Calculated properties

KGeF<sub>3</sub> (space group P2<sub>1</sub>/m, no. 11), (100) slab, 13.5 Å thick film
functional: HSE06 hybrid DFT
conduction band minimum below the vacuum level: 0.99 eV

TiTaNb<sub>2</sub>C<sub>3</sub> (space group R3m, no. 160), (11-20) slab, 7.8 Å thick film
functional: r2SCAN meta-GGA
surface energy σ: 3.40 J/m²

Hg<sub>2</sub>NbF<sub>6</sub> (space group P-31m, no. 162), (10-10) slab, 17.3 Å thick film
functional: DFT (PBEsol)
surface energy σ: 0.16 J/m²

Pt<sub>7</sub>Ni<sub>2</sub> (space group P-31m, no. 162), (11-20) slab, 9.4 Å thick film
functional: r2SCAN+rVV10
work function φ: 5.36 eV

IrSbTe (space group P2<sub>1</sub>3, no. 198)
functional: DFT (PBEsol)
E<sub>f</sub>: -0.43 eV atom⁻¹

ZrNi<sub>4</sub>Ga (space group F-43m, no. 216), neutral Ga vacancy, 24 atoms per supercell, pure elements as reference
functional: SevenNet-0 (machine-learned potential)
energy of formation: 1.93 eV

Ca<sub>2</sub>Zn<sub>3</sub>InGa<sub>4</sub> (space group P-4m2, no. 115), neutral interstitial H atom, simulation box of 30 atoms
functional: DFT-LDA
mean density of states in a window of roughly ±0.4 eV centred on E<sub>F</sub>: 0.282 states/eV per atom

ZrCoNiZn (space group F-43m, no. 216)
functional: DFT-LDA
mean density of states in a window of roughly ±0.2 eV centred on E<sub>F</sub>: 0.842 states/eV per atom
average v<sub>F</sub>: 3.158 10⁵ m/s

Ba2Sc2O5 (space group Cm), N substituting for O (4-fold site), 1 in 20
functional: HSE06 hybrid DFT
calculated largest energy gap near the Fermi level: 2.393 eV
calculated E<sub>gap</sub> (HOMO-LUMO): 2.393 eV
net spin magnetization integrated over the cell: 1 μ_B
max. atomic spin moment m<sub>s</sub>: 0.715 μ_B

Ba<sub>2</sub>IrZn<sub>6</sub> (space group P-3m1, no. 164)
functional: LDA+SOC
calculated bandgap: 0.00 eV

Mg<sub>3</sub>Zr<sub>4</sub> (space group P6<sub>3</sub>/m, no. 176), (0001) slab, 7.5 Å thick film
functional: HSE03
work function φ: 3.97 eV

MoMn<sub>2</sub>Ga (space group P4/mmm, no. 123), W dopant on a Mo site, W doping level: 25%
functional: DFT (PBEsol)
unit cell dimension a: 2.973 Å
length of lattice vector c: 5.646 Å
⟨d⟩ from the doped site to its 14 NNs: 2.699 Å
lattice volume change on a per-atom basis: 0.110 %